formula; symmetry; case; functional; remark; result
PdCuAsO; P4/nmm; -; MACE-MPA-0 (machine-learned potential); -; "single-crystal elastic constant C44 4.64 GPa; Poisson's ratio (Voigt–Reuss–Hill average) 0.379; longitudinal acoustic velocity (polycrystalline average) 3.377 km s⁻¹; isotropic aggregate VS 1.490 km s⁻¹; Debye temperature (elastic) 194.2 K"
Y2SSeH2; P-3m1; (11-20) surface, 9.4 Å film; WC; doubtful: it includes the strain energy of another functional's geometry; surface energy per unit area 1.17 J/m^2
VRh6Ga; P4/mmm; iridium on the rhodium site (next to 8 Rh and 4 V), substitution level 1/24; r2SCAN+rVV10; -; DOS within ~0.4 eV of EF 0.814 states/eV per atom
BiSb3S6; P21/m; -; DFT-r2SCAN; -; ΔHf -0.33 eV per atom
In4GaN5; R3m; neutral fluorine interstitial, vs. pure elements, 30 atoms/cell; r2SCAN+D3(BJ); -; formation enthalpy -1.52 eV
ZnCd4S2Te3; Cm; -; HSE12; -; computed bandgap energy 1.45 eV
LaYZnAl; F-43m; hafnium on the lanthanum site, substitution level 1/8; DFT-HSE06; -; DOS within ~0.4 eV of EF 0.533 states/eV per atom
Ti4Rh5Cu; P4/mmm; -; DFT-PBEsol; -; DOS within ~0.4 eV of EF 0.856 states/eV per atom